Simulation summary

- NbMo4Ir5 (P4/mmm): r2SCAN meta-GGA absorption of a small sphere in water (400 to 700 nm) 8.0 μm²/μm³, absorption of a small sphere in water (700 to 1350 nm) 3.8 μm²/μm³
- Sc$_3$Ru (Immm): r2SCAN meta-GGA mean interband ε2 from 800 to 2500 nm 28